{"compound": "monoclinic Pu₂ThNa₃Se₆", "space_group": "C2/m", "method": "r2SCAN+rVV10", "partial DOS of Th 6d states at EF per eV and Th atom": 0.37, "partial DOS of Th 5f states at EF per eV and Th atom": 0.13, "partial DOS of Pu 6d states at EF per eV and Pu atom": 0.19, "partial DOS of Pu 5f states at EF per eV and Pu atom": 3.53, "partial DOS of Se 4p states at EF per eV and Se atom": 0.039}